{"formula": "Ti₈WGa₂", "sg": "C2/m, #12", "xc": "r2SCAN", "heat of formation [eV atom⁻¹]": -0.2}
{"formula": "Cs5CuPoO2", "sg": "P4/mmm", "xc": "r²SCAN+rVV10", "number of electrons in occupied 5p states per Cs atom": 5.9, "band center ε_5p − E_VBM of occupied Cs states [eV]": -9.57, "number of electrons in occupied 3d states per Cu atom": 9.5, "band center ε_3d − E_VBM of occupied Cu states [eV]": -2.00, "number of electrons in occupied 6p states per Po atom": 5.3, "band center ε_6p − E_VBM of occupied Po states [eV]": -1.56}
{"formula": "La3Pd4Al7", "sg": "C2/m", "xc": "r2SCAN", "heat of formation [eV atom⁻¹]": -0.8}
{"formula": "MnPt₉Ga₂", "sg": "P4/mmm, #123", "xc": "r2SCAN", "mean atomic volume [Å³/atom]": 15}
{"formula": "MnZrSe₃", "sg": "C2/m, #12", "xc": "r2SCAN", "largest sphere-integrated spin magnetic moment [μ_B]": 4.37}
{"formula": "CdC₁₂N₂H₁₀Br₂", "sg": "P-1, #2", "xc": "r²SCAN+rVV10", "in-plane electron effective mass [m0]": 6.3, "n-type DOS effective mass [m0]": 9.9, "N_C (300 K) [per cm³]": 7.8e+20, "energy separation between the two lowest conduction bands [eV]": 1.35, "hole mass [m0]": 2.0, "in-plane hole effective mass [m0]": 1.4}
{"formula": "BaRhIrGa₂", "sg": "I-4m2, #119", "xc": "r2SCAN", "CIE 1976 lightness": 76, "redness (a*)": 2, "CIELAB b*": 1, "metric chroma C*_ab": 2}
{"formula": "NaCaLuH₆", "sg": "P-6, #174", "xc": "r2SCAN", "bulk modulus [GPa]": 52}
{"formula": "Ca₂Fe₂Si₂N", "sg": "C2/m, #12", "xc": "r2SCAN", "heat of formation [eV atom⁻¹]": -0.6}
{"formula": "BaPdBi₃", "sg": "Pmn2₁, #31", "xc": "r²SCAN+rVV10", "450 nm reflectance [%]": 52, "550 nm reflectance [%]": 54, "633 nm reflectance [%]": 56, "650 nm reflectance [%]": 56}
{"formula": "Sm₃BiO₇", "sg": "Cmcm, #63", "xc": "r²SCAN shifted to the HSE06 gap", "refractive index extrapolated to infinite wavelength": 2.07, "clamped-ion dielectric permittivity ε(∞)": 4.29, "refractive index at a wavelength of 589 nm": 2.15, "long-wavelength birefringence": 0.048, "Δn(589 nm)": 0.051, "ν_d": 17}
{"formula": "Ba₂Pt₄ZnSn₃", "sg": "P-4m2, #115", "xc": "r2SCAN", "calculated energy gap including spin-orbit interaction [eV]": 0.00}
{"formula": "MnNi₂CuN", "sg": "P4/mmm, #123", "xc": "r2SCAN", "number of electrons in occupied 2p states per N atom": 4.4, "band center ε_2p − E_F of occupied N states [eV]": -6.62}
{"formula": "Y₈CoAl₃", "sg": "P6₃mc, #186", "xc": "r2SCAN", "band gap pressure coefficient [meV/GPa]": -17.3, "calculated volumetric deformation potential of the energy gap [eV]": 0.93, "calculated slope of the minimum direct gap vs. ln(V/V_0) [eV]": 0.93, "fractional change in magnetic moment per fractional change in volume": 2.75, "K [GPa]": 53.7}
{"formula": "CsMn₄S₈", "sg": "R-3m, #166", "xc": "r²SCAN+rVV10", "Drude plasma frequency [eV]": 1.43, "v_F,rms [×10⁵ m/s]": 2.66, "figure of merit ρ_0λ [×10⁻¹⁶ Ω m²]": 69.2, "smallest intraband plasma frequency [eV]": 0.30, "largest principal value of ω_p [eV]": 1.74, "ρλ along the most favorable axis [×10⁻¹⁶ Ω m²]": 47.0}
{"formula": "SrZn2Bi2", "sg": "Fmmm", "xc": "r²SCAN+rVV10", "number of electrons in occupied 3d states per Zn atom": 10, "band center ε_3d − E_F of occupied Zn states [eV]": -7.67, "number of electrons in occupied 6s states per Bi atom": 1.9, "band center ε_6s − E_F of occupied Bi states [eV]": -11.20, "number of electrons in occupied 6p states per Bi atom": 4.1, "band center ε_6p − E_F of occupied Bi states [eV]": -2.95}
{"formula": "C₉H₁₉ClN₂O₂S₂Si", "sg": "Pc, #7", "xc": "r²SCAN+rVV10", "CBM effective mass [m0]": 22.00}
{"formula": "FrNa₂Cu₃P₂", "sg": "R-3m, #166", "xc": "r2SCAN", "mean atomic volume [Å³/atom]": 24}
{"formula": "NiSb₂F₁₂", "sg": "P-1, #2", "xc": "r²SCAN+U+rVV10", "valence-band effective DOS at 300 K [per cm³]": 2e+21, "splitting between the top valence band and the next same-spin band [eV]": 0.02}
{"formula": "La2NiSnO6", "sg": "R-3", "xc": "r²SCAN+U shifted to the HSE06 gap", "refractive index extrapolated to infinite wavelength": 2.07, "clamped-ion dielectric permittivity ε(∞)": 4.29, "refractive index at a wavelength of 589 nm": 2.11, "long-wavelength birefringence": 0.073, "Δn(589 nm)": 0.077, "ν_d": 37}
{"formula": "LiLuSe₂", "sg": "R-3m, #166", "xc": "r2SCAN", "hull distance [meV atom⁻¹]": 0.0, "cohesive energy [eV atom⁻¹]": 4.65, "theoretical density [g/cm^3]": 6.36}
{"formula": "Mg₃ZrAg₄", "sg": "P4/mmm, #123", "xc": "r2SCAN", "mean Mg Bader volume [Å3]": 6.3, "mean Zr Bader volume [Å3]": 16.8, "mean Ag Bader volume [Å3]": 28.2}
{"formula": "Ru₅AuGa₆", "sg": "Immm, #71", "xc": "r2SCAN", "number of electrons in occupied 4d states per Ru atom": 7.5, "band center ε_4d − E_F of occupied Ru states [eV]": -2.10, "number of electrons in occupied 5d states per Au atom": 9.5, "band center ε_5d − E_F of occupied Au states [eV]": -5.63, "number of electrons in occupied 4s states per Ga atom": 1.0, "band center ε_4s − E_F of occupied Ga states [eV]": -7.62}
{"formula": "La₃Rh₂In₄", "sg": "P-6, #174", "xc": "r2SCAN", "volume-normalised absorption cross-section of a small spherical particle in water over 400–700 nm [μm²/μm³]": 15, "volume-normalised absorption cross-section of a small spherical particle in water over 700–1350 nm [μm²/μm³]": 5.2}